First-principles data

Crystal, Symmetry, Case, Theory, Remark, Result
O8Si3Zr, Immm, -, DFT (r2SCAN), -, mass density 4.615 g/cc; nearest-neighbor distance averaged over all atoms 1.806 Å; a-axis lattice constant 5.721 Å; lattice parameter b 6.013 Å; c 6.349 Å; avg. NN distance at the Zr site (6 neighbors) 2.031 Å
WFe2B3, Cmcm, -, DFT-PBE, -, mass density 10.27 g/cc; nearest-neighbor distance averaged over all atoms 1.962 Å; a-axis lattice constant 3.113 Å; lattice parameter b 7.816 Å; c 8.721 Å
AgH2N, I-4, -, DFT-PBEsol, -, mass density 4.713 g/cc; nearest-neighbor distance averaged over all atoms 1.356 Å; a-axis lattice constant 5.141 Å; c 13.21 Å; Ag-site bond distance averaged over the first neighbor shell 2.716 Å
ordered Nb0.5Ta0.5Mo, P4/mmm, -, DFT-PBEsol, -, mass density 11.86 g/cc; nearest-neighbor distance averaged over all atoms 2.766 Å; a-axis lattice constant 3.196 Å; c 6.385 Å; avg. NN distance at the Nb site (8 neighbors) 2.764 Å
ordered Cd1.5Mg1.5P2, P-42m, -, DFT-PBE, -, mass density 3.853 g/cc; nearest-neighbor distance averaged over all atoms 2.631 Å; a-axis lattice constant 6.152 Å; c 6.081 Å; avg. NN distance at the Mg site (4 neighbors) 2.601 Å
Mg2PtGa, F-43m, -, DFT-PBE, -, mass density 7.840 g/cc; nearest-neighbor distance averaged over all atoms 2.783 Å; a-axis lattice constant 6.428 Å; avg. NN distance at the Mg site (8 neighbors) 2.783 Å
Ge2HfNbO8, Pmm2, -, PBE+D3(BJ), -, mass density 7.083 g/cc; nearest-neighbor distance averaged over all atoms 1.945 Å; a-axis lattice constant 3.431 Å; lattice parameter b 3.501 Å; c 10.63 Å; avg. NN distance at the Nb site (4 neighbors) 1.943 Å
Nb2SeTe7W2, P3m1, -, rev-vdW-DF2, -, mass density 8.321 g/cc; nearest-neighbor distance averaged over all atoms 2.741 Å; a-axis lattice constant 3.561 Å; c 27.72 Å; avg. NN distance at the Nb site (6 neighbors) 2.790 Å
Cd3PtSe3Te, P4/mmm, -, DFT-PBEsol, -, mass density 8.517 g/cc; nearest-neighbor distance averaged over all atoms 2.780 Å; a-axis lattice constant 5.608 Å; c 5.560 Å; avg. NN distance at the Cd site (6 neighbors) 2.796 Å
ZrNbSi2, Pmc21, -, DFT-PBEsol, -, mass density 6.176 g/cc; nearest-neighbor distance averaged over all atoms 2.535 Å; a-axis lattice constant 3.738 Å; lattice parameter b 5.149 Å; c 6.714 Å; avg. NN distance at the Nb site (7 neighbors) 2.700 Å
Ge2SbAlTe5, P3m1, -, rVV10, -, mass density 5.662 g/cc; nearest-neighbor distance averaged over all atoms 2.913 Å; a-axis lattice constant 4.225 Å; c 35.37 Å; avg. NN distance at the Al site (3 neighbors) 2.783 Å
Fe3RuPtNi, P3m1, -, DFT (LDA), not the ground state, mass density 12.30 g/cc; nearest-neighbor distance averaged over all atoms 2.380 Å; a-axis lattice constant 4.023 Å; c 5.032 Å; avg. NN distance at the Ru site (11 neighbors) 2.536 Å
CoGePd3Si3, Pm, -, DFT-PBEsol, -, mass density 7.909 g/cc; nearest-neighbor distance averaged over all atoms 2.369 Å; a-axis lattice constant 5.497 Å; lattice parameter b 3.365 Å; c 6.073 Å; β (conventional cell) 90.13 °
CoCu8Ni3, Pm-3m, -, DFT-PBEsol, -, mass density 7.803 g/cc; nearest-neighbor distance averaged over all atoms 2.341 Å; a-axis lattice constant 5.408 Å; avg. NN distance at the Cu site (4 neighbors) 2.342 Å
ordered SnS0.5Se0.5, R-3m, -, DFT-PBE, -, mass density 5.507 g/cc; nearest-neighbor distance averaged over all atoms 2.953 Å; a-axis lattice constant 4.206 Å; c 20.57 Å; avg. NN distance at the Sn site (6 neighbors) 2.973 Å
GeN2Zn, R3m, -, PBE+D3(BJ), -, mass density 5.896 g/cc; nearest-neighbor distance averaged over all atoms 1.880 Å; a-axis lattice constant 3.198 Å; c 15.84 Å
HfV3, P4/mmm, -, DFT-PBE, -, mass density 8.766 g/cc; nearest-neighbor distance averaged over all atoms 2.663 Å; a-axis lattice constant 3.115 Å; c 6.468 Å; avg. NN distance at the V site (12 neighbors) 2.808 Å
H4Li4Mo, I4/m, -, DFT-PBEsol, -, mass density 2.511 g/cc; nearest-neighbor distance averaged over all atoms 1.829 Å; a-axis lattice constant 7.490 Å; c 3.012 Å; avg. NN distance at the Mo site (4 neighbors) 1.860 Å
CoCu2Pt, Pmmm, -, DFT-PBEsol, -, mass density 12.94 g/cc; nearest-neighbor distance averaged over all atoms 2.512 Å; a-axis lattice constant 2.643 Å; lattice parameter b 3.559 Å; c 5.198 Å; avg. NN distance at the Pt site (12 neighbors) 2.611 Å
Al2NbO6Sr, R32, -, DFT (r2SCAN), -, mass density 5.388 g/cc; nearest-neighbor distance averaged over all atoms 1.951 Å; a-axis lattice constant 5.234 Å; c 12.88 Å; avg. NN distance at the Nb site (3 neighbors) 2.023 Å
NbSi2W, R-3m, -, DFT (r2SCAN), -, mass density 8.499 g/cc; nearest-neighbor distance averaged over all atoms 2.516 Å; a-axis lattice constant 3.605 Å; c 17.33 Å; avg. NN distance at the W site (6 neighbors) 2.497 Å
InO3W, Pm-3m, started as R3c, DFT-PBEsol, -, mass density 9.263 g/cc; nearest-neighbor distance averaged over all atoms 2.145 Å; a-axis lattice constant 3.961 Å; shortest distance between tungsten and a neighbouring atom 1.980 Å
AlN3Sc2, P-3m1, -, DFT-PBE, -, mass density 4.183 g/cc; nearest-neighbor distance averaged over all atoms 2.174 Å; a-axis lattice constant 3.105 Å; c 7.553 Å; avg. NN distance at the Al site (6 neighbors) 2.121 Å
BGa2InP4, P3m1, -, DFT-PBE, -, mass density 4.078 g/cc; nearest-neighbor distance averaged over all atoms 2.264 Å; a-axis lattice constant 3.789 Å; c 12.74 Å; P-site bond distance averaged over the first neighbor shell 2.348 Å